LDA predicts that Pb₃ZrF₁₀ in Pmmm, orthorhombic has a hole conductivity effective mass (directional harmonic mean) of 1.671 m0.
PBE predicts that SnSi₂C₃ in Cm, monoclinic (biaxially strained by +0.75% in the (001) plane) has a hole conductivity effective mass (directional harmonic mean) of 0.443 m0, an E(ε) − E(0) of 1.888 meV per atom and an average in-plane normal stress (+ tensile, − compressive) of 3.202 GPa.
r2SCAN gives Na₃V₆N₁₁ in P4bm, tetragonal a hole conductivity effective mass (directional harmonic mean) of 1.677 m0.
PBEsol predicts that Li₃Ag₂F₅ in Immm, orthorhombic (biaxially strained by +0.8% in the (001) plane) has a hole conductivity effective mass (directional harmonic mean) of 2.252 m0, an E(ε) − E(0) of 0.430 meV per atom and an average in-plane normal stress (+ tensile, − compressive) of 0.808 GPa.
LDA gives ordered Mg₀.₅Zn₀.₅Se in P3m1, trigonal a hole conductivity effective mass (directional harmonic mean) of 0.357 m0, an isotropic shear modulus μ (Hill approximation) of 18.33 GPa, an isotropic Young's modulus in the Voigt–Reuss–Hill (VRH) scheme of 49.81 GPa, an elastic constant C11 of 84.97 GPa and an elastic constant C12 of 48.34 GPa.
PBEsol predicts that ordered Sc₀.₅In₀.₅N in C2/m, monoclinic (+4.5% equibiaxial strain in (001), other strain components zero) has a hole conductivity effective mass (directional harmonic mean) of 0.526 m0, an E(ε) − E(0) of 58.66 meV per atom and an average in-plane normal stress (+ tensile, − compressive) of 15.71 GPa.
PBEsol predicts that ScZn2Se3F in P-6m2 has a hole conductivity effective mass (directional harmonic mean) of 0.452 m0.
PBE predicts that ordered CuIn₀.₅Ga₀.₅O₂ in P3̄m1, trigonal (pressurized to 9 GPa) (remark: doubtful) has a hole conductivity effective mass (directional harmonic mean) of 3.149 m0.
LDA predicts that Mg₂CdSn₅Se₈ in Pm, monoclinic has a hole conductivity effective mass (directional harmonic mean) of 0.619 m0.
PBE gives Ge5Si3 in R3m (+2.25% uniaxial strain along [0001]) a hole conductivity effective mass (directional harmonic mean) of 0.106 m0.
r2SCAN gives Cd3MgTe2Se2 in Pm a hole conductivity effective mass (directional harmonic mean) of 0.341 m0.
PBE predicts that ordered LiTa₀.₅Nb₀.₅O₃ in R3̄, rhombohedral (+0.8% [11̄00] uniaxial strain) (remark: doubtful) has a hole conductivity effective mass (directional harmonic mean) of 1.880 m0.
PBEsol predicts that Be2MgZn2O5 in Cm (+1.5% biaxial strain in the (001) plane) (remark: doubtful) has a hole conductivity effective mass (directional harmonic mean) of 1.892 m0.
PBE+D3(BJ) gives MnReS₄ in P1̄, triclinic (remark: doubtful) a hole conductivity effective mass (directional harmonic mean) of 1.330 m0.
PBE predicts that La2S2Te in I4/mmm (at 2 GPa) has a hole conductivity effective mass (directional harmonic mean) of 0.343 m0.
rev-vdW-DF2 predicts that ordered W₀.₅Mo₀.₅S₂ in Pm, monoclinic has a hole conductivity effective mass (directional harmonic mean) of 0.719 m0.